DFT (r2SCAN) predicts that a neutral Nb vacancy (12-fold site) in Nb3VRu4 (space group P4/mmm) (32-atom cell, from the pure elements) has an E_f of 1.98 eV. r2SCAN+SOC predicts that the neutral Ca self-interstitial in tetragonal Ca-Pt-Ga-Sn compound Ca2Pt4GaSn3 (space group P-4m2) (30-atom supercell, referenced to the pure elements) (remark: doubtful: it includes the strain energy of another functional's geometry) has an E_f of 1.29 eV. DFT (PBEsol) predicts that neutral La on the Ba site in tetragonal Ba-Ca-La-Ni compound BaCa2LaNi (space group P4/mmm) (30-atom supercell, referenced to the pure elements) has an E_f of 0.47 eV. DFT (r2SCAN) predicts that a neutral La vacancy (next to 6 B, 2 La and 12 Ni) in LaNi3GaB (space group P-31m) (36-atom cell, from the pure elements) has an E_f of 1.28 eV. GAM gives a neutral F interstitial in Sc2Te3 (space group Immm) (45-atom cell, Te-rich) (remark: doubtful: it includes the strain energy of another functional's geometry) an E_f of -2.56 eV. hybrid DFT (HSE06) predicts that a neutral vacant Co site in tetragonal Mo-Co-Ga compound MoCoGa (space group I4mm) (27-atom supercell, referenced to the pure elements) (remark: doubtful: it includes the strain energy of another functional's geometry) has an E_f of 0.78 eV. hybrid DFT (HSE06) gives a neutral vacant S site in rhombohedral Sc2SbS (space group R3m) (28-atom supercell, referenced to the pure elements) (remark: doubtful: it includes the strain energy of another functional's geometry) an E_f of 4.68 eV. hybrid DFT (HSE06) predicts that a neutral vacant Co site (next to 6 Co, 4 Ga and 4 Ge) in orthorhombic Co3Ga2Ge (cobalt gallium germanide) (space group Cmmm) (24-atom supercell, referenced to the pure elements) (remark: doubtful: it includes the strain energy of another functional's geometry) has an E_f of 0.57 eV. PET-MAD-S 1.6 (machine-learned potential) gives a neutral Sb interstitial in Nb2AlSb3 (space group P-4m2) (24-atom cell, from the pure elements) an E_f of 5.19 eV. MACE-MPA-0 (machine-learned potential) predicts that a neutral vacant Mg site in rhombohedral Mg2Ni3B (magnesium nickel boride) (space group R-3m) (24-atom supercell, referenced to the pure elements) has an E_f of 1.36 eV. DFT-LDA predicts that a neutral P vacancy (site 2 of 3) in Al8P3As4Sb (space group Pm) (64-atom cell, from the pure elements) (remark: doubtful: it includes the strain energy of another functional's geometry) has an E_f of 3.74 eV. N12 predicts that a neutral vacant Ga site (site 2 of 4) in rhombohedral Ga6AsSb5 (space group R3) (24-atom supercell, referenced to the pure elements) (remark: doubtful: it includes the strain energy of another functional's geometry) has an E_f of 1.93 eV. hybrid DFT (HSE06) gives neutral Ga on the In site in tetragonal InGa3P4 (indium gallium phosphide) (space group P-4m2) (32-atom supercell, referenced to the pure elements) an E_f of -0.43 eV. AM05 gives a neutral vacant Sc site (site 1 of 3) in rhombohedral Sc2S3 (scandium sulfide) (space group R-3) (30-atom cell, S-rich growth conditions) (remark: doubtful: it includes the strain energy of another functional's geometry) an E_f of 3.51 eV. SCAN gives a neutral vacant Cr site in tetragonal Ti-Cr-Al compound TiCrAl6 (space group P4/mmm) (32-atom supercell, referenced to the pure elements) (remark: doubtful: it includes the strain energy of another functional's geometry) an E_f of 1.69 eV. DFT-LDA predicts that a neutral Ge vacancy (next to 6 Zr) in HfZrCGe (space group P-6m2) (32-atom cell, from the pure elements) (remark: doubtful: it includes the strain energy of another functional's geometry) has an E_f of 2.61 eV.